Computed values

| Compound | Symmetry | Method | Remark | Result |
|---|---|---|---|---|
| HfN4VZr2 | I4/mmm | HSE06 | not the ground state | calculated bandgap energy 0.0 eV |
| MgNb2S6 | C2/m | PBEsol | - | hole effective mass (harmonic mean over directions) 1.219 mₑ; isotropic shear modulus μ (Hill approximation) 11.50 GPa; Hill Young's modulus EH 29.99 GPa; Poisson's ratio (Voigt–Reuss–Hill average) 0.304; speed of sound (longitudinal, polycrystalline) 3.706 km s⁻¹ |